Computed values

Q: What does r2SCAN+SOC give for triclinic InI$_2$Br (space group P-1)?
A: The SOC-corrected r2SCAN band gap is 1.96 eV.